DFT results

GeS2 (I-42d), +2% biaxial strain in the (100) plane
functional: PBEsol
total energy per atom referenced to zero strain: 2.520 meV per atom
mean in-plane stress (negative in compression): 1.075 GPa

TaTiCo2 (P4/mmm), -1.5% uniaxial strain along [001]
functional: r2SCAN
cell length a: 4.388 Å
c-axis lattice parameter: 2.791 Å
density ρ: 10.71 g/cm^3
average nearest-neighbour interatomic distance: 2.600 Å
shortest Ta nearest-neighbour distance: 2.600 Å
distance from tantalum to the furthest atom in its first coordination sphere: 3.103 Å

MgZn3Po4 (P-43m)
functional: PBEsol
polycrystalline longitudinal elastic wave velocity vl: 2.943 km s⁻¹
vt (polycrystal): 1.475 km s⁻¹
Debye characteristic temperature from elastic data: 154.6 K

BaPdLiGa (R3m)
functional: LDA
average volume per atom: 22.8 Å³ per atom

Mg5ZnSe3Te3 (P3m1)
functional: PET-MAD-S 1.6 (machine-learned potential)
average volume per atom: 29.1 Å³ per atom

CuPbF6 (P-3)
functional: SevenNet-0 (machine-learned potential)
remark: doubtful: it relaxed to a cell whose proportions differ from the given one's by over 8%
polycrystalline shear modulus in the Voigt-Reuss-Hill approximation: 13.90 GPa
VRH Young's modulus: 31.83 GPa
highest phonon frequency at q = 0 for the cell used in the calculation: 464.0 cm⁻¹
energy relative to the R-3 ordering: 41.32 meV per atom
Poisson's ratio (Voigt–Reuss–Hill average): 0.145
polycrystalline longitudinal elastic wave velocity vl: 2.582 km s⁻¹

Be3Hg2Zn3S8 (P3m1)
functional: r2SCAN
CBM effective mass: 0.26 m_0

VMo5ZrN7 (R3m)
functional: r2SCAN
remark: doubtful
density ρ: 8.214 g/cm^3
average nearest-neighbour interatomic distance: 2.121 Å
cell length a: 3.155 Å
c-axis lattice parameter: 50.65 Å
⟨dNN⟩ (Mo site, 6-fold coordination): 2.190 Å

UCu2P2O10 (C2/m), +3% biaxial strain in the (010) plane, other dimensions held
functional: SevenNet-0 (machine-learned potential)
total energy per atom referenced to zero strain: 11.38 meV per atom
mean in-plane stress (negative in compression): 4.171 GPa

C16H30Si2 (P-1)
functional: HSE06+D3(BJ)
remark: doubtful
CBM effective mass: 8.93 m_0

HfCuPb (P63/mmc)
functional: PET-OMat-S (machine-learned potential)
average volume per atom: 19.5 Å³ per atom

Hf8Cr (I4/mmm)
functional: PBEsol
lowest zone-centre optic mode frequency (negative when imaginary): -46.29 cm⁻¹